Simulation summary

At the a mean-field microkinetic model on r²SCAN+rVV10//rev-vdW-DF2 (worse than guessing on published processes) level, thermal ALD of Ru on Ru(0001) from Ru(cymene)(tmm), then O2, then NH3 (doses: 10 Pa for 2 s then 100 Pa for 10 s then 100 Pa for 10 s, with 5 s purges, cymene: p-cymene, tmm: trimethylenemethane) (remark: this model missed its lab check; the model has no sink for the precursor's carbon, so any that stays limits growth; no growth of Ru, with solid RuO2 favoured; that may be false, as this functional puts deposition too far uphill) shows a net Ru loading per cycle at T = 100 °C of 0.00 atoms/nm² and a net Ru loading per cycle at T = 200 °C of 0.00 atoms/nm².